At the optB88-vdW//rev-vdW-DF2 level, NH3* dissociation to NH2* + H* on C6H6/Mo(110) with 1.1 C6H6 species/nm² (1.75 nm² cell) (remark: the same calculation in rev-vdW-DF2 missed its lab check on clean surfaces' barriers; any barrier to entering the layer is left out) shows a transition-state energy referenced to the vapour-phase reactant of -0.20 eV.